Calculated properties

Task: estimate the binary-encounter-Bethe (BEB) theory on G0W0 levels//ωB97X-D3(BJ) result for gaseous Hf(OEt)3 (name: triethoxohafnium) (remark: not checked against measurements).
Answer: electron-impact ionisation rate coefficient for Maxwellian electrons at kT = 2 eV 1.6e-15 m³/s, electron-impact ionisation rate coefficient for Maxwellian electrons at kT = 3 eV 8.4e-15 m³/s, electron-impact ionisation rate coefficient for Maxwellian electrons at kT = 5 eV 4.4e-14 m³/s and electron-impact ionisation rate coefficient for Maxwellian electrons at kT = 10 eV 2e-13 m³/s

Task: estimate the binary-encounter-Bethe (BEB) theory on G0W0 levels//ωB97X-D3(BJ) result for gaseous TeCl(NH2) (name: amidochlorotellurium) (remark: not checked against measurements).
Answer: electron-impact ionisation rate coefficient for Maxwellian electrons at kT = 2 eV 6.5e-16 m³/s, electron-impact ionisation rate coefficient for Maxwellian electrons at kT = 3 eV 4.2e-15 m³/s, electron-impact ionisation rate coefficient for Maxwellian electrons at kT = 5 eV 2.2e-14 m³/s and electron-impact ionisation rate coefficient for Maxwellian electrons at kT = 10 eV 9.8e-14 m³/s

Task: estimate the binary-encounter-Bethe (BEB) theory on G0W0 levels//ωB97X-D3(BJ) result for gaseous SeS (name: selenium monosulfide) (remark: not checked against measurements).
Answer: electron-impact ionisation rate coefficient for Maxwellian electrons at kT = 2 eV 3.8e-16 m³/s, electron-impact ionisation rate coefficient for Maxwellian electrons at kT = 3 eV 2.7e-15 m³/s, electron-impact ionisation rate coefficient for Maxwellian electrons at kT = 5 eV 1.6e-14 m³/s and electron-impact ionisation rate coefficient for Maxwellian electrons at kT = 10 eV 7e-14 m³/s

Q: What does binary-encounter-Bethe (BEB) theory on G0W0 levels//ωB97X-D3(BJ) give for gaseous Sn(dmamp) (name: (1-dimethylamino-2-methyl-2-propoxo)tin) (remark: not checked against measurements)?
A: The electron-impact ionisation rate coefficient for Maxwellian electrons at kT = 2 eV is 2.7e-15 m³/s, the electron-impact ionisation rate coefficient for Maxwellian electrons at kT = 3 eV is 1.2e-14 m³/s, the electron-impact ionisation rate coefficient for Maxwellian electrons at kT = 5 eV is 5e-14 m³/s and the electron-impact ionisation rate coefficient for Maxwellian electrons at kT = 10 eV is 2.1e-13 m³/s.

Task: estimate the binary-encounter-Bethe (BEB) theory on Hartree-Fock orbitals with an ωB97M-V threshold result for gaseous TaH2F (name: fluorodihydridotantalum) (remark: not checked against measurements).
Answer: electron-impact ionisation rate coefficient for Maxwellian electrons at kT = 2 eV 3.3e-16 m³/s and electron-impact ionisation rate coefficient for Maxwellian electrons at kT = 3 eV 2.2e-15 m³/s

Task: estimate the binary-encounter-Bethe (BEB) theory on G0W0 levels//ωB97X-D3(BJ) result for gaseous W(NH3) (name: amminetungsten) (remark: not checked against measurements).
Answer: electron-impact ionisation rate coefficient for Maxwellian electrons at kT = 2 eV 4.9e-15 m³/s, electron-impact ionisation rate coefficient for Maxwellian electrons at kT = 3 eV 1.8e-14 m³/s, electron-impact ionisation rate coefficient for Maxwellian electrons at kT = 5 eV 5.7e-14 m³/s and electron-impact ionisation rate coefficient for Maxwellian electrons at kT = 10 eV 1.6e-13 m³/s

Task: estimate the binary-encounter-Bethe (BEB) theory on G0W0 levels//ωB97X-D3(BJ) result for gaseous In(hmds) (name: (bis(trimethylsilyl)amido)indium) (remark: not checked against measurements).
Answer: electron-impact ionisation rate coefficient for Maxwellian electrons at kT = 2 eV 1.1e-15 m³/s, electron-impact ionisation rate coefficient for Maxwellian electrons at kT = 3 eV 8.3e-15 m³/s, electron-impact ionisation rate coefficient for Maxwellian electrons at kT = 5 eV 5e-14 m³/s and electron-impact ionisation rate coefficient for Maxwellian electrons at kT = 10 eV 2.5e-13 m³/s

Q: What does binary-encounter-Bethe (BEB) theory on Hartree-Fock orbitals with an ωB97M-V threshold give for gaseous Co(C2H4)2 (name: bis(ethylene)cobalt) (remark: not checked against measurements; its ionization threshold is unsure; spin-contaminated)?
A: The electron-impact ionisation rate coefficient for Maxwellian electrons at kT = 2 eV is 8.8e-16 m³/s, the electron-impact ionisation rate coefficient for Maxwellian electrons at kT = 3 eV is 4.7e-15 m³/s and the electron-impact ionisation rate coefficient for Maxwellian electrons at kT = 5 eV is 2.3e-14 m³/s.

Task: estimate the binary-encounter-Bethe (BEB) theory on G0W0 levels//ωB97X-D3(BJ) result for gaseous IrCp(NCMe) (name: (acetonitrile)(cyclopentadienyl)iridium) (remark: not checked against measurements).
Answer: electron-impact ionisation rate coefficient for Maxwellian electrons at kT = 2 eV 1.5e-15 m³/s, electron-impact ionisation rate coefficient for Maxwellian electrons at kT = 3 eV 9e-15 m³/s, electron-impact ionisation rate coefficient for Maxwellian electrons at kT = 5 eV 4.6e-14 m³/s and electron-impact ionisation rate coefficient for Maxwellian electrons at kT = 10 eV 2.1e-13 m³/s

Q: What does binary-encounter-Bethe (BEB) theory on G0W0 levels//ωB97X-D3(BJ) give for gaseous BMe2(NCO) (name: (isocyanato)dimethylborane) (remark: not checked against measurements)?
A: The electron-impact ionisation rate coefficient for Maxwellian electrons at kT = 2 eV is 1.5e-16 m³/s, the electron-impact ionisation rate coefficient for Maxwellian electrons at kT = 3 eV is 1.6e-15 m³/s, the electron-impact ionisation rate coefficient for Maxwellian electrons at kT = 5 eV is 1.3e-14 m³/s and the electron-impact ionisation rate coefficient for Maxwellian electrons at kT = 10 eV is 7.7e-14 m³/s.

Q: What does binary-encounter-Bethe (BEB) theory on G0W0 levels//ωB97X-D3(BJ) give for gaseous InMe2(iBu) (name: isobutyldimethylindium) (remark: not checked against measurements)?
A: The electron-impact ionisation rate coefficient for Maxwellian electrons at kT = 2 eV is 6.8e-16 m³/s, the electron-impact ionisation rate coefficient for Maxwellian electrons at kT = 3 eV is 5.2e-15 m³/s, the electron-impact ionisation rate coefficient for Maxwellian electrons at kT = 5 eV is 3.3e-14 m³/s and the electron-impact ionisation rate coefficient for Maxwellian electrons at kT = 10 eV is 1.7e-13 m³/s.

Task: estimate the binary-encounter-Bethe (BEB) theory on G0W0 levels//ωB97X-D3(BJ) result for gaseous C2F5COF (name: pentafluoropropionyl fluoride) (remark: not checked against measurements).
Answer: electron-impact ionisation rate coefficient for Maxwellian electrons at kT = 2 eV 2.5e-17 m³/s, electron-impact ionisation rate coefficient for Maxwellian electrons at kT = 3 eV 4.3e-16 m³/s, electron-impact ionisation rate coefficient for Maxwellian electrons at kT = 5 eV 5.2e-15 m³/s and electron-impact ionisation rate coefficient for Maxwellian electrons at kT = 10 eV 4.6e-14 m³/s

Task: estimate the binary-encounter-Bethe (BEB) theory on G0W0 levels//ωB97X-D3(BJ) result for gaseous ZrClBr2 (name: dibromochlorozirconium) (remark: not checked against measurements).
Answer: electron-impact ionisation rate coefficient for Maxwellian electrons at kT = 2 eV 5.8e-16 m³/s, electron-impact ionisation rate coefficient for Maxwellian electrons at kT = 3 eV 4.6e-15 m³/s, electron-impact ionisation rate coefficient for Maxwellian electrons at kT = 5 eV 2.8e-14 m³/s and electron-impact ionisation rate coefficient for Maxwellian electrons at kT = 10 eV 1.3e-13 m³/s

Q: What does binary-encounter-Bethe (BEB) theory on G0W0 levels//ωB97X-D3(BJ) give for gaseous SiMe2(OMe)2 (name: dimethoxydimethylsilane) (remark: not checked against measurements)?
A: The electron-impact ionisation rate coefficient for Maxwellian electrons at kT = 2 eV is 2.8e-16 m³/s, the electron-impact ionisation rate coefficient for Maxwellian electrons at kT = 3 eV is 2.7e-15 m³/s, the electron-impact ionisation rate coefficient for Maxwellian electrons at kT = 5 eV is 2.1e-14 m³/s and the electron-impact ionisation rate coefficient for Maxwellian electrons at kT = 10 eV is 1.2e-13 m³/s.

Task: estimate the binary-encounter-Bethe (BEB) theory on G0W0 levels//ωB97X-D3(BJ) result for gaseous SnF (name: tin monofluoride) (remark: not checked against measurements).
Answer: electron-impact ionisation rate coefficient for Maxwellian electrons at kT = 2 eV 6.7e-16 m³/s, electron-impact ionisation rate coefficient for Maxwellian electrons at kT = 3 eV 3.1e-15 m³/s, electron-impact ionisation rate coefficient for Maxwellian electrons at kT = 5 eV 1.3e-14 m³/s and electron-impact ionisation rate coefficient for Maxwellian electrons at kT = 10 eV 5e-14 m³/s

Task: estimate the binary-encounter-Bethe (BEB) theory on G0W0 levels//ωB97X-D3(BJ) result for gaseous BCl(NEtMe) (name: chloro(ethylmethylamido)boron) (remark: not checked against measurements).
Answer: electron-impact ionisation rate coefficient for Maxwellian electrons at kT = 2 eV 4.7e-16 m³/s, electron-impact ionisation rate coefficient for Maxwellian electrons at kT = 3 eV 3.4e-15 m³/s, electron-impact ionisation rate coefficient for Maxwellian electrons at kT = 5 eV 2.2e-14 m³/s and electron-impact ionisation rate coefficient for Maxwellian electrons at kT = 10 eV 1.1e-13 m³/s

Task: estimate the binary-encounter-Bethe (BEB) theory on Hartree-Fock orbitals with an ωB97M-V threshold result for gaseous Sc(NH2)(NEtMe)2 (name: amidobis(ethylmethylamido)scandium) (remark: not checked against measurements).
Answer: electron-impact ionisation rate coefficient for Maxwellian electrons at kT = 2 eV 9.9e-16 m³/s, electron-impact ionisation rate coefficient for Maxwellian electrons at kT = 3 eV 6.5e-15 m³/s, electron-impact ionisation rate coefficient for Maxwellian electrons at kT = 5 eV 3.7e-14 m³/s and electron-impact ionisation rate coefficient for Maxwellian electrons at kT = 10 eV 1.9e-13 m³/s

Task: estimate the binary-encounter-Bethe (BEB) theory on G0W0 levels//ωB97X-D3(BJ) result for gaseous Ir(CO)(NO) (name: carbonyl(nitrosyl)iridium) (remark: not checked against measurements).
Answer: electron-impact ionisation rate coefficient for Maxwellian electrons at kT = 2 eV 6.1e-16 m³/s, electron-impact ionisation rate coefficient for Maxwellian electrons at kT = 3 eV 4e-15 m³/s, electron-impact ionisation rate coefficient for Maxwellian electrons at kT = 5 eV 2.1e-14 m³/s and electron-impact ionisation rate coefficient for Maxwellian electrons at kT = 10 eV 9.7e-14 m³/s

Task: estimate the binary-encounter-Bethe (BEB) theory on G0W0 levels//ωB97X-D3(BJ) result for gaseous SnMe2Cl2 (name: dichlorodimethyltin) (remark: not checked against measurements).
Answer: electron-impact ionisation rate coefficient for Maxwellian electrons at kT = 2 eV 3.3e-16 m³/s, electron-impact ionisation rate coefficient for Maxwellian electrons at kT = 3 eV 3.2e-15 m³/s, electron-impact ionisation rate coefficient for Maxwellian electrons at kT = 5 eV 2.3e-14 m³/s and electron-impact ionisation rate coefficient for Maxwellian electrons at kT = 10 eV 1.2e-13 m³/s

Q: What does binary-encounter-Bethe (BEB) theory on Hartree-Fock orbitals with an ωB97M-V threshold give for gaseous PO2F (name: fluorodioxophosphorus) (remark: not checked against measurements)?
A: The electron-impact ionisation rate coefficient for Maxwellian electrons at kT = 2 eV is 1.9e-17 m³/s, the electron-impact ionisation rate coefficient for Maxwellian electrons at kT = 3 eV is 2.8e-16 m³/s and the electron-impact ionisation rate coefficient for Maxwellian electrons at kT = 5 eV is 3.1e-15 m³/s.

Q: What does binary-encounter-Bethe (BEB) theory on Hartree-Fock orbitals with an ωB97M-V threshold give for gaseous GeCl3(hfac) (name: trichloro(hexafluoroacetylacetonato)germane) (remark: not checked against measurements)?
A: The electron-impact ionisation rate coefficient for Maxwellian electrons at kT = 2 eV is 1.7e-16 m³/s, the electron-impact ionisation rate coefficient for Maxwellian electrons at kT = 3 eV is 2e-15 m³/s, the electron-impact ionisation rate coefficient for Maxwellian electrons at kT = 5 eV is 1.8e-14 m³/s and the electron-impact ionisation rate coefficient for Maxwellian electrons at kT = 10 eV is 1.2e-13 m³/s.

Task: estimate the binary-encounter-Bethe (BEB) theory on G0W0 levels//ωB97X-D3(BJ) result for gaseous Ir(NO) (name: nitrosyliridium) (remark: not checked against measurements).
Answer: electron-impact ionisation rate coefficient for Maxwellian electrons at kT = 2 eV 9.8e-16 m³/s, electron-impact ionisation rate coefficient for Maxwellian electrons at kT = 3 eV 5.4e-15 m³/s, electron-impact ionisation rate coefficient for Maxwellian electrons at kT = 5 eV 2.5e-14 m³/s and electron-impact ionisation rate coefficient for Maxwellian electrons at kT = 10 eV 9.9e-14 m³/s

Task: estimate the binary-encounter-Bethe (BEB) theory on G0W0 levels//ωB97X-D3(BJ) result for gaseous RuI3 (name: ruthenium triiodide) (remark: not checked against measurements).
Answer: electron-impact ionisation rate coefficient for Maxwellian electrons at kT = 2 eV 1.3e-15 m³/s, electron-impact ionisation rate coefficient for Maxwellian electrons at kT = 3 eV 8.9e-15 m³/s, electron-impact ionisation rate coefficient for Maxwellian electrons at kT = 5 eV 4.8e-14 m³/s and electron-impact ionisation rate coefficient for Maxwellian electrons at kT = 10 eV 2e-13 m³/s

Task: estimate the binary-encounter-Bethe (BEB) theory on G0W0 levels//ωB97X-D3(BJ) result for gaseous Si3Cl8 (name: octachlorotrisilane) (remark: not checked against measurements).
Answer: electron-impact ionisation rate coefficient for Maxwellian electrons at kT = 2 eV 5.5e-16 m³/s, electron-impact ionisation rate coefficient for Maxwellian electrons at kT = 3 eV 5.7e-15 m³/s, electron-impact ionisation rate coefficient for Maxwellian electrons at kT = 5 eV 4.3e-14 m³/s and electron-impact ionisation rate coefficient for Maxwellian electrons at kT = 10 eV 2.4e-13 m³/s